Calculated properties

With r²SCAN+rVV10, we obtain for Al$_{7}$Nb$_{3}$Ru$_{2}$ (space group Fmmm, no. 69) a DOS within ~0.4 eV of E$_{F}$ of 0.643 states/eV per atom.
Calculations on O$_{4}$TiV (space group P$\bar{4}$2$_{1}$m, no. 113) with revPBE yield a DOS within ~0.4 eV of E$_{F}$ of 0.373 states/eV per atom, a spin polarization P close to the Fermi level of 92.53 % and a maximum atom-resolved spin moment of 0.925 μB.